r²SCAN run on intermetallic Sr₈Pd₅Au (I4̄), 197Au Mössbauer parameters finished: Au Mössbauer ΔEQ = -1.00 mm/s, electric field gradient Vzz at Au = -9.46 ×10²¹ V/m², EFG asymmetry parameter η at the Au site = 0.00